DFT results

[DFT (PBEsol)] trigonal TiSiC2 [No. 156], neutral Si monovacancy (VSi) (site 2 of 2), (0001) biaxial strain ε = -1.5% (indexed on the ordered crystal's axes), 32 atoms per cell (remark: doubtful: the cell, or its vacuum, may be too small for this result): calculated max. energy gap near E_F = 0.849 eV, calculated HOMO-LUMO gap = 0.849 eV
[DFT (PBE)] rhombohedral SnSi4C5 [No. 160]: calculated max. energy gap near E_F = 0.767 eV, calculated HOMO-LUMO gap = 0.767 eV
[r2SCAN meta-GGA] cubic Mg3ZnO4 [No. 221], In substituting for Zn (InZn), substituted fraction x = 1/4: calculated max. energy gap near E_F = 2.172 eV, calculated HOMO-LUMO gap = 0.000 eV
[HSE06 hybrid DFT] trigonal W2Se3Te [No. 164]: calculated max. energy gap near E_F = 0.914 eV, calculated HOMO-LUMO gap = 0.914 eV